crystal	symmetry	method	result
Ca1 Pd1 Y2	Pnma	r2SCAN	crystal density 4.62 g/cc; decomposition energy (negative if stable) 52 meV atom⁻¹; cohesion energy 4.03 eV/atom; DOS(E<sub>F</sub>) 0.79 per eV per atom
Sb1 Ta2	P4/nmm	r2SCAN	volume 22 Å^3/atom